Calculated properties

rev-vdW-DF2 run on alpha-cristobalite SiO2 (101) surface carrying 4.9 × 10¹⁴ single silanols/cm², band of the O-H stretch of weakly hydrogen-bonded OH bonded to Si (one mode per cell) at the reacting site before the step O-SiMe3* + InMe3 → O-InMe2* + SiMe4 (earlier: SiMe3(NMe2) binds at O-H and loses NMe2 as HNMe2), cell area 1.6 nm² (remark: such values missed their lab check in r2SCAN+rVV10) finished: ν̃_harm = 3618 1/cm